First-principles data

## amorphous Ga-Zn mixed oxide with a molar Ga-to-Zn ratio of 5:1, O atom (bonded to 3 Ga; 3.82 Å from the defect) at interstitial H (charge -1; as H on metal; nearest metals Ga at 1.7 Å, Ga at 1.8 Å, Ga at 2.8 Å, Ga at 3.0 Å and Ga at 3.6 Å)
DFT-r2SCAN results
remark: not checked against measurements; a learned potential made the glass; usually not the lowest form at this charge; includes a lasting rearrangement of the glass; without the cell's charged background, about 0.2 eV higher per unit of positive charge; with the core hole its sign may differ
initial-state O 1s binding-energy shift (relative to its element's mean in the defect-free film): 0.70 eV
initial-state O 1s binding-energy shift (relative to the same atom without the defect): -0.01 eV

## amorphous In-Ga oxide (In:Ga = 2:1), O atom (bonded to 3 In; 2.61 Å from the defect) at an O vacancy with one H 4.1 Å away (charge -1; as H on metal; the missing O was bonded to 1 In and 2 Ga; the metals nearest to the vacant site are In at 1.6 Å, In at 1.6 Å, In at 2.9 Å, In at 3.2 Å and Ga at 3.5 Å)
DFT-r2SCAN results
remark: not checked against measurements; a learned potential made the glass; metals trap two of the electrons, and in HSE06 such forms are almost never as stable as charge +1; without the cell's charged background, about 0.2 eV higher per unit of positive charge; with the core hole its sign may differ
initial-state O 1s binding-energy shift (relative to its element's mean in the defect-free film): 0.17 eV
initial-state O 1s binding-energy shift (relative to the same atom without the defect): 0.24 eV

## amorphous-phase InGaZnO₄, O atom (bonded to 2 In and 1 Zn; 2.73 Å from the defect) at an O vacancy holding one H (charge -1; as H on metal; the missing O was bonded to 1 Ga and 3 Zn; nearest metals Zn at 1.6 Å, Zn at 1.8 Å, Ga at 1.9 Å, Zn at 2.0 Å and In at 3.4 Å)
DFT-r2SCAN results
remark: not checked against measurements; a learned potential made the glass; metals trap two of the electrons, and in HSE06 such forms are almost never as stable as charge +1; without the cell's charged background, about 0.2 eV higher per unit of positive charge; with the core hole its sign may differ
initial-state O 1s binding-energy shift (relative to its element's mean in the defect-free film): -0.51 eV
initial-state O 1s binding-energy shift (relative to the same atom without the defect): -0.16 eV

## amorphous In-Ga-Zn oxide (In:Ga:Zn = 3:2:1), O atom (bonded to 2 In and 1 Ga; 3.57 Å from the defect) at an O vacancy holding one H (charge +1; as H on metal; the missing O was bonded to 3 In; nearest metals In at 2.0 Å, In at 2.5 Å, In at 3.2 Å, In at 3.3 Å and Ga at 3.5 Å)
DFT-r2SCAN results
remark: not checked against measurements; a learned potential made the glass; without the cell's charged background, about 0.2 eV higher per unit of positive charge; with the core hole its sign may differ
initial-state O 1s binding-energy shift (relative to its element's mean in the defect-free film): -0.12 eV
initial-state O 1s binding-energy shift (relative to the same atom without the defect): 0.05 eV